First-principles data

## TaSe2 (R-3m), nanosheet, 3 layers
r2SCAN+D3(BJ) results
electronic density of states near the Fermi level (within about 0.2 eV): 0.547 states/eV per atom

## Ta4VMn5 (P4/mmm)
r²SCAN results
electronic density of states near the Fermi level (within about 0.2 eV): 0.241 states/eV per atom

## Ti3Pd4 (I4/mmm), (101) slab, 9.6 Å film
GGA-PBEsol results
electronic density of states near the Fermi level (within about 0.2 eV): 0.776 states/eV per atom

## Ba5Sr2 (R-3m), (11-20) slab, 10.2 Å film
r²SCAN results
electronic density of states near the Fermi level (within about 0.2 eV): 1.271 states/eV per atom

## Fe5Al2 (R-3m)
HSE results
electronic density of states near the Fermi level (within about 0.2 eV): 0.344 states/eV per atom
spin polarisation in the vicinity of the Fermi level: -31.39 %
max. atomic spin moment m_s: 2.922 μ_B

## purple plague (AuAl2), (311) slab, 16.3 Å film
r²SCAN results
electronic density of states near the Fermi level (within about 0.2 eV): 0.387 states/eV per atom

## MoAl (Fd-3m), (110) slab, 4.4 Å film
HSE results
electronic density of states near the Fermi level (within about 0.2 eV): 0.809 states/eV per atom

## Ni2CuAl3 (P4/mmm)
LDA results
electronic density of states near the Fermi level (within about 0.2 eV): 0.316 states/eV per atom